DFT results

orthorhombic Hf₃P in Cmcm | hybrid DFT (HSE06) (remark: doubtful: it includes the strain energy of another functional's geometry) | heat of formation -0.9 eV/atom
Y5Sc3 in P4mm, neutral Sc-on-Y antisite (site 2 of 4), 32-atom cell, Y-rich | DFT-PBEsol | energy of formation -0.1 eV
Mg2AuSn in P4/mmm, (110) surface, 6.9 Å film | r2SCAN+rVV10 (remark: doubtful) | density of states within about 0.2 eV of the Fermi energy 0.448 states/eV per atom
monoclinic Y₂TeSe₂ in C2/m | DFT (LDA) | volume per atom 29 Å^3/atom
cubic Mn₄Co₈PbSb₃ in Pm3̄m | DFT (r2SCAN) | volume per atom 13 Å^3/atom
Nb3Ti5C8 in R3m | DFT-PBEsol | heat of formation -0.8 eV/atom
(100)-oriented orthorhombic HgZn₄S₃Se₂ surface in Imm2, 7.9 Å film | DFT (LDA) | γ_surf 0.5 J/m2
Ta2NbRu4Co5 in Pm, neutral Ta vacancy (next to 6 Co and 6 Ru), 24-atom cell | rVV10 | density of states within about 0.4 eV of the Fermi energy 1.336 states/eV per atom
cubic HfRhCuAl in F4̄3m | DFT-PBEsol (remark: without LO-TO splitting) | top zone-centre optical mode 260 cm-1
L12 MnPd₃, Pd_Mn×, 32-atom cell | DFT (r2SCAN) | density of states within about 0.4 eV of the Fermi energy 0.739 states/eV per atom | maximum atom-resolved spin moment 4.333 μ_B
orthorhombic TmAgSe₂ in P2₁2₁2₁ | MS-PBEl | magnetic moment 0.5 Bohr magnetons per atom
(110)-oriented monoclinic Ca₂Ti₃O₈ surface in C2/m, 5.2 Å film | DFT (r2SCAN) | electron affinity (EA) 3.6 eV